r²SCAN predicts that an O atom (bonded to 3 In and 1 Ga; 3.01 Å from the defect) at an O vacancy (charge 0; the missing O was bonded to 2 Ga and 1 Zn; nearest metals Ga at 2.3 Å, Zn at 2.7 Å, Ga at 3.1 Å, Ga at 3.2 Å and Zn at 3.5 Å) in glassy InGaZnO4 (remark: such values missed their lab check; a learned potential made the glass; includes a lasting rearrangement of the glass) has a ¹⁷O quadrupolar coupling constant C_Q of 2.45 MHz and an asymmetry ηQ of the quadrupole coupling tensor of 0.54. LAK on r²SCAN geometries gives an O atom (bonded to 2 In and 2 Zn; 2.55 Å from the defect) at interstitial H (charge -1; as a hydroxyl; nearest metals In at 2.5 Å, In at 2.6 Å, In at 2.8 Å, In at 2.8 Å and Zn at 3.4 Å) in amorphous multicomponent oxide with In, Ga and Zn cations in a mole ratio of 10:1:1 (remark: such values missed their lab check; a learned potential made the glass; it may ionize in a larger cell; metals trap two of the electrons, and in HSE06 such forms are almost never as stable as charge +1) a ¹⁷O quadrupolar coupling constant C_Q of 1.64 MHz. HSE06 on r²SCAN geometries predicts that an O atom (bonded to 4 In; 3.94 Å from the defect) at interstitial H (charge +1; as a hydroxyl; nearest metals Zn at 2.4 Å, Zn at 2.5 Å, In at 2.6 Å, In at 2.7 Å and In at 2.9 Å) in amorphous oxide of In and Zn in the atomic ratio 2:1 (remark: such values missed their lab check; a learned potential made the glass) has a ¹⁷O quadrupolar coupling constant C_Q of 1.61 MHz. r²SCAN with semicore states gives an O atom (bonded to 2 In, 1 Ga and 1 Zn at 1.89 to 2.42 Å) in amorphous multicomponent oxide with In, Ga and Zn cations in a mole ratio of 5:1:3 (sample 4, generated by quenching, no defect introduced) (remark: such values missed their lab check; a learned potential made the glass) a ¹⁷O quadrupolar coupling constant C_Q of 3.81 MHz. LAK on r²SCAN geometries gives an O atom (bonded to 2 Ga and 2 Zn at 1.89 to 2.17 Å) in amorphous multicomponent oxide with In, Ga and Zn cations in a mole ratio of 1:2:1 (sample 3, generated by quenching, no defect introduced) (remark: such values missed their lab check; a learned potential made the glass) a ¹⁷O quadrupolar coupling constant C_Q of 4.18 MHz. LAK on r²SCAN geometries gives an O atom (bonded to 3 In and 1 Zn at 1.95 to 2.16 Å) in amorphous oxide of In and Zn in the atomic ratio 1:1 (sample 3, generated by quenching, no defect introduced) (remark: such values missed their lab check; a learned potential made the glass; the sign means little, as η is near 1) a ¹⁷O quadrupolar coupling constant C_Q of 1.44 MHz. r²SCAN gives an O atom (bonded to 1 In, 1 Ga and 2 Zn; 2.88 Å from the defect) at an O vacancy holding two H (charge 0; as two H on metals; the missing O was bonded to 4 Zn; nearest metals Zn at 1.9 Å, Zn at 2.0 Å, Zn at 2.1 Å, Zn at 2.1 Å and Zn at 3.7 Å) in amorphous In-Ga-Zn oxide (In:Ga:Zn = 1:1:4) (remark: such values missed their lab check; a learned potential made the glass; includes a lasting rearrangement of the glass) a ¹⁷O quadrupolar coupling constant C_Q of -2.43 MHz and an asymmetry ηQ of the quadrupole coupling tensor of 0.16. HSE06 on r²SCAN geometries gives an O atom (bonded to 3 In and 1 Zn; 3.06 Å from the defect) at an O vacancy (charge +2; the missing O was bonded to 3 In and 1 Ga; nearest metals Ga at 2.2 Å, In at 2.3 Å, In at 2.4 Å, In at 2.5 Å and Zn at 3.2 Å) in amorphous multicomponent oxide with In, Ga and Zn cations in a mole ratio of 3:1:2 (remark: such values missed their lab check; a learned potential made the glass) a ¹⁷O quadrupolar coupling constant C_Q of 3.59 MHz.